Task: estimate the r2SCAN result for glassy SiO2–Al2O3–TiO2 (67.1 mol% SiO2, 25.4 mol% Al2O3, 7.5 mol% TiO2) (remark: a learned potential made the glass).
Answer: per-atom formation energy -2.982 eV atom⁻¹

Q: What does r2SCAN give for melt-quenched amorphous Co58Fe26Nb10Ta6 (remark: a learned potential made the glass)?
A: The density (d) is 9.296 g/cm³, the CN_avg is 12.6, the mean bond length is 2.601 Å and the energy of formation ΔEf is 0.0649 eV atom⁻¹.

Task: estimate the r2SCAN with HSE06's shift result for glassy SiO2-BaO (molar ratio 95:5) (remark: a learned potential made the glass).
Answer: calculated Tauc gap 7.11 eV and refractive index (633 nm) 1.502

Q: What does r2SCAN+rVV10 give for amorphous Al63Sr21K16 oxide (remark: a learned potential made the glass)?
A: The density (d) is 3.127 g/cm³, the modulus of elasticity is 78.7 GPa, the average number of nearest neighbors per cation is 5.00, the mean bond length is 2.225 Å and the energy of formation ΔEf is -3.10 eV atom⁻¹.

Task: estimate the r2SCAN result for melt-quenched amorphous Fe72Co18Hf10 (remark: a learned potential made the glass).
Answer: density (d) 8.962 g/cm³, CN_avg 12.7, mean bond length 2.639 Å and energy of formation ΔEf 0.0266 eV atom⁻¹

Q: What does r2SCAN+rVV10 give for amorphous Zr53Ti47 oxide (remark: a learned potential made the glass)?
A: The density (d) is 4.728 g/cm³, the modulus of elasticity is 130 GPa, the average number of nearest neighbors per cation is 6.11, the mean bond length is 2.054 Å and the energy of formation ΔEf is -3.48 eV atom⁻¹.

Q: What does a learned potential give for amorphous Al57Si43 oxide?
A: The mass per unit volume is 2.573 g/cm³, the atom density is 76.63 atoms/nm³ and the coordination number averaged over all cations is 4.201.

Task: estimate the a learned potential result for glassy As60Te40.
Answer: mass per unit volume 5.211 g/cm³, atom density 32.69 atoms/nm³ and ⟨CN⟩ 2.695

Q: What does r2SCAN with HSE06's shift give for glassy Ge37Se37Te26 (remark: a learned potential made the glass)?
A: The refractive index (1550 nm) is 3.353.

Q: What does r2SCAN with HSE06's shift give for amorphous C48B42Si10 at 2.847 g/cm³ (remark: a learned potential made the glass; this method failed a lab check: refractive index)?
A: The refractive index (633 nm) is 3.083.

Q: What does r2SCAN give for glassy SiO2–Y2O3 (78 mol% SiO2, 22 mol% Y2O3) (remark: a learned potential made the glass)?
A: The per-atom formation energy is -3.218 eV atom⁻¹.

Task: estimate the r2SCAN result for amorphous Ge11Se60S29 (remark: a learned potential made the glass).
Answer: static relative permittivity εr 6.62

Q: What does r2SCAN with HSE06's shift give for glassy SiO2–Al2O3–ZrO2 (75.1 mol% SiO2, 10.5 mol% Al2O3, 14.4 mol% ZrO2) (remark: a learned potential made the glass)?
A: The calculated Tauc gap is 6.07 eV and the refractive index (633 nm) is 1.548.

Q: What does r2SCAN give for glassy Si0.5La0.35B0.15O1.55N0.13 (remark: a learned potential made the glass)?
A: The static relative permittivity εr is 11.0.

Q: What does r2SCAN give for glassy Ta2O5–TiO2–ZrO2 (33.3 mol% Ta2O5, 56 mol% TiO2, 10.7 mol% ZrO2) (remark: a learned potential made the glass)?
A: The static relative permittivity εr is 22.4.

Q: What does r2SCAN give for amorphous Co72Ta20Ga8 (remark: a learned potential made the glass)?
A: The density (d) is 11.18 g/cm³, the CN_avg is 12.4, the mean bond length is 2.607 Å and the energy of formation ΔEf is 0.0241 eV atom⁻¹.